DFT results

Q: What does r²SCAN give for Hf4TiC4N in C2/m?
A: The shear modulus of elasticity is 202 GPa and the modulus of elasticity is 478 GPa.

Q: What does r²SCAN give for V6B12H in P-62m (no spin)?
A: The atomic volume is 7.5 Å³ per atom.

Q: What does the study of adsorption in HSE06 (starting from r2SCAN's structures) give for the (10-1) surface of Cu2Ga2GeSiS8 in C2?
A: The CO adsorption energy (HSE06) is -0.58 eV.

Task: estimate the r2SCAN+U result for Ag8Mn7ThF48 in P1.
Answer: largest site-resolved magnetic moment 2.47 Bohr magnetons, spontaneous magnetization 0.18 T and energy advantage of parallel spin alignment over the best alternative arrangement -14 meV per magnetic atom

Task: estimate the r²SCAN result for ZrGa2Ge in Cmcm.
Answer: theoretical density 7.10 g/cc, cohesive energy 4.29 eV atom⁻¹ and N(EF) 0.256 per eV per atom

Task: estimate the r2SCAN+rVV10 result for the (001) surface of Cs2CuAu2 in Cmce.
Answer: γ_surf 0.37 J/m²

Task: estimate the GGA-PBEsol result for Zr2SnO2 in I4/mmm.
Answer: enthalpy of formation -2.11 eV atom⁻¹

Task: estimate the r2SCAN+rVV10 result for Ca3MgSe4 (110) in Pm-3m.
Answer: γ_surf 0.74 J/m²

Task: estimate the r²SCAN result for BeSiB2 in I41/amd.
Answer: bulk modulus B 172 GPa

Task: estimate the GGA-PBEsol result for Ti2Fe4AlSiH in Pmmm.
Answer: theoretical density 6.59 g/cc, energy relative to competing phases 35 meV/atom and N(EF) 0.19 per eV per atom

Task: estimate the GGA-PBEsol result for Ba3Y2O6 in Cmce.
Answer: net magnetic moment μ 0.00 μB per atom

Task: estimate the r²SCAN result for LaPt4Hg in F-43m.
Answer: net magnetic moment μ 0.00 μB per atom

Task: estimate the r²SCAN result for the (11-2) surface of Nd2GaAlO6 in P21/c.
Answer: γ_surf 1.41 J/m²

Task: estimate the r²SCAN result for the (110) surface of Cs6PtGa4S10 in P-1.
Answer: γ_surf 0.16 J/m²

Q: What does r²SCAN give for CsHf5Zr4N10 in R-3m?
A: The enthalpy of formation is -1.80 eV atom⁻¹.

Task: estimate the r²SCAN result for Cu2SiO3 (010) in Amm2.
Answer: E_vac − E_VBM 5.18 eV